DFT results

orthorhombic VNb$_{7}$Sr$_{16}$O$_{24}$N$_{8}$ (space group #38)
functional: r2SCAN meta-GGA
enthalpy of formation: -2.69 eV atom⁻¹